Calculations on a ruthenium monoboride(100) slab in Immm, orthorhombic (5.8 Å thick film) with DFT (r2SCAN) yield an E_surf of 2.73 J/m².
Calculations on an In2AlP3(110) slab in Cmc21, orthorhombic (11.9 Å thick film) with DFT (PBEsol) yield an electron affinity (EA) of 3.83 eV.